Computed values

PBEsol+D3(BJ) gives ordered InSb0.25As0.75 (P-43m) a bulk modulus B0 of 56 GPa.